DFT results

| compound | symmetry | system | functional | remark | result | experiment |
|---|---|---|---|---|---|---|
| BaMgHg2Al2 | P-3m1 | - | DFT (PBEsol) | - | density of states within about 0.2 eV of the Fermi energy 0.433 states/eV per atom | - |
| ordered Na0.5Li0.5SnCl3 | R3, #146 | - | HSE06 hybrid DFT | - | Debye temperature (elastic) 134.3 K | - |
| RbNaO | F-43m, #216 | - | HSE06 hybrid DFT | - | calculated bandgap energy 2.62 eV | - |
| ordered TiGa0.2Al0.8 | P4/mmm, #123 | - | DFT-LDA | - | density of states within about 0.2 eV of the Fermi energy 0.828 states/eV per atom | - |
| MnPt7 | I4/mmm, #139 | - | r2SCAN-L | - | ΔHf -0.21 eV atom⁻¹ | - |
| InGaAl2N4 | Amm2 | -1.5% biaxial strain in the (001) plane, other dimensions held | r2SCAN meta-GGA | - | energy relative to the unstrained structure 7.430 meV per atom; mean biaxial stress (tension positive) -6.571 GPa | - |
| ordered Ga0.5Al0.5As0.5Sb0.5 | P3m1, #156 | - | HISS | - | calculated lowest direct band-gap energy E_dir 0.712 eV; reciprocal of the direction-averaged inverse hole effective mass 0.196 mₑ | - |
| Mn2FeAl3 | P4/mmm, #123 | - | r2SCAN meta-GGA | doubtful; without LO-TO splitting | highest phonon wavenumber at q = 0 (without LO–TO splitting) 354 1/cm | - |
| AlB2 | P6/mmm, #191 | - | PET-OMat-S (machine-learned potential) | - | ΔHf -0.03 eV atom⁻¹ | formation enthalpy -16 kcal/mol (298 K) |
| NaScS2O8 | P-3m1, #164 | - | DFT (PBEsol) | doubtful | CBM effective mass 1.18 mₑ | - |
| K2PtSe2 | Immm, #71 | - | r2SCAN meta-GGA | - | volumetric mass density 5.284 g/cc; nearest-neighbor distance averaged over all atoms 2.834 angstrom; unit-cell parameter a 3.765 angstrom; b-axis lattice constant 7.404 angstrom; c lattice constant 9.723 angstrom; average distance from the Se site to its 2 nearest neighbors 2.493 angstrom | - |
| Mg3InN | Pm-3m | - | OFR2 | - | ΔHf -0.42 eV atom⁻¹ | - |
| VWP2 | P-3m1, #164 | - | DFT (PBEsol) | - | volume 13.5 A^3/atom | - |
| Ti2Mn3Fe | R-3m, #166 | - | SevenNet-0 (machine-learned potential) | - | ΔHf -0.33 eV atom⁻¹ | - |
| BaN6 | Fddd | on the lattice of CaN6 | HSE06 hybrid DFT | - | calculated lowest direct band-gap energy E_dir 5.169 eV | - |
| ordered KLu2Ta0.5Nb0.5O6 | Cm, #8 | - | HSE06 hybrid DFT | - | calculated bandgap energy 5.26 eV | - |
| Mo4InGeC2 | P-6m2, #187 | - | optPBE-vdW | - | ΔHf -0.06 eV atom⁻¹ | - |
| Ti6W3NiPd2 | Immm | - | DFT (PBEsol) | - | ΔHf -0.27 eV atom⁻¹ | - |
| Rh2PdAl3 | P4/mmm | - | HSE06 hybrid DFT | - | density of states within about 0.2 eV of the Fermi energy 0.228 states/eV per atom | - |
| AlBAs2 | P-4m2, #115 | - | DFT (PBEsol) | - | lowest zone-center optical phonon frequency (negative if imaginary) 116.9 1/cm; Tr(κL)/3 at 300 K 77.18 W/m·K; lattice contribution to the thermal conductivity normal to the c axis at 300 K 83.96 W/m·K; κL along the c axis at 300 K 63.61 W/m·K; orientation-averaged phonon thermal conductivity at 300 K for isotopically pure material 78.31 W/m·K | - |
| ordered Ga0.5Al0.5P0.5Sb0.5 | Pmm2, #25 | - | MS0 | - | ΔHf -0.33 eV atom⁻¹ | - |
| ordered Mo0.125W0.875 | P4/mmm, #123 | - | r2SCAN meta-GGA | - | ab-plane electron-phonon resistivity at 300 K 5.723 μΩ-cm; 300 K lattice-scattering resistivity along c 5.678 μΩ-cm; total EPC strength λ 0.265; 300 K electron mean free path 17.71 nm | - |
| BaTiAs2O8 | P-3, #147 | - | SevenNet-0 (machine-learned potential) | - | G_VRH 25.75 GPa; polycrystalline Young's modulus (Hill) 63.81 GPa; elastic tensor component C11 79.53 GPa; elastic tensor component C12 13.06 GPa; elastic tensor component C13 29.59 GPa; elastic tensor component C33 62.98 GPa | - |
| ordered Hf2.5Zr0.5As4 | I-4, #82 | - | r2SCAN meta-GGA | - | volumetric mass density 9.824 g/cc; nearest-neighbor distance averaged over all atoms 2.752 angstrom; unit-cell parameter a 8.121 angstrom; c lattice constant 8.114 angstrom; average nearest-neighbor distance around Hf (CN = 8) 2.808 angstrom; average nearest-neighbor distance around Zr (CN = 8) 2.823 angstrom | - |
| LaPdNiZn | R3m, #160 | - | WC | - | volume 18.8 A^3/atom | - |
| Na2CdZnF6 | Fm-3m | - | DFT (PBEsol) | - | volume 14.5 A^3/atom | - |
| Ca2TlInBr5Cl | P1, #1 | - | optB88-vdW | - | calculated bandgap energy 3.45 eV | - |
| LiGePSe | R3m | - | OFR2 | - | volume 21.1 A^3/atom | - |
| Ru2AlSi | Fm-3m, #225 | uniaxial strain ε = +1% along [110] | r2SCAN+rVV10 | - | calculated bandgap energy 0.00 eV | - |
| InPbCrF6 | P3, #143 | - | r2SCAN+rVV10 | - | net spin moment 0.33 μ_B/atom | - |
| Mg2Pb5S4Se3 | R3m, #160 | - | DFT-LDA | - | volume 23.7 A^3/atom | - |
| Zn3CdSb4P4 | P1 | - | MACE-MPA-0 (machine-learned potential) | - | ΔHf 0.02 eV atom⁻¹ | - |